NiPt2Cu in P4/mmm by r²SCAN -> slope of ln(magnetic moment) vs. ln(volume) 0.90, B 223 GPa
La2FePd3As4 in P-4m2 by r²SCAN -> slope of ln(magnetic moment) vs. ln(volume) 0.74, B 109 GPa
TiNi₆Zn in P4/mmm by r²SCAN -> slope of ln(magnetic moment) vs. ln(volume) 1.52, B 202 GPa
Nd₃Mn₄Sn₄ in Immm by r²SCAN (remark: 4f moments left out) -> slope of ln(magnetic moment) vs. ln(volume) 0.40, B 69.7 GPa
TmFe₄Ge₂ in P4₂/mnm by r²SCAN (remark: 4f moments left out) -> slope of ln(magnetic moment) vs. ln(volume) 0.71, B 124 GPa
CrAsTe₄ in P2/m by r2SCAN+rVV10 -> slope of ln(magnetic moment) vs. ln(volume) 0.89, B 42.8 GPa
Ba₂Cu in Pnma by r2SCAN+rVV10 -> slope of ln(magnetic moment) vs. ln(volume) -0.04, B 9.3 GPa
Ti₅Mn₄Fe in P4/mmm by r²SCAN -> slope of ln(magnetic moment) vs. ln(volume) 4.97, B 65.8 GPa
Cr₂TiSe₄ in C2/m by r²SCAN -> slope of ln(magnetic moment) vs. ln(volume) 0.34, B 72.4 GPa
EuNi₅ in P6/mmm by r²SCAN -> slope of ln(magnetic moment) vs. ln(volume) 0.35, B 141 GPa
Sc₄Ga₃ in R-3 by r²SCAN -> slope of ln(magnetic moment) vs. ln(volume) 0.32, B 78.9 GPa
Sr₂TiRuO₆ in I4/m by r²SCAN -> slope of ln(magnetic moment) vs. ln(volume) 0.25, B 190 GPa